First-principles data

INT2 for Y–O cleavage by H3PO4 in the Y2O3 cluster model YF2(H2O)-OY(OH)2(H2O) in aqueous solution, 3 further explicit waters, etchant at 1 mol/L, a path on which the metal first binds the new group; at this point: with the bond whole and a new group other than water on the metal
functional: B3LYP-D4/C-PCM
distance between the central Y and the leaving O: 2.304 Å